r²SCAN predicts that monoclinic calcium zinc germanide (CaZn<sub>2</sub>Ge<sub>2</sub>) (space group C2/m, #12) has a formation energy of -0.38 eV/atom.